[HSE06 ΔSCF on r2SCAN+rVV10 geometries] fluorinated monoclinic HfO2(-111), with 18.3 F per nm², surface Hf atom (bonded to 5 F and O, and to N of the adsorbate; 0.1 Å below the adsorbate-free surface's top heavy atom) beside intact adsorbed SiMe3(NMe2), coverage 0.76 per nm² (remark: its lab check passed, but had no case like this; the surface is metastable, as it has a lower form; its calibration, in a metal, may not carry over; a bond of the surface opens; less sure for a transition metal in a compound): Hf 4f7/2 XPS binding energy referred to the vacuum level of the surface before adsorption and calibrated to a single measured peak = 25.10 eV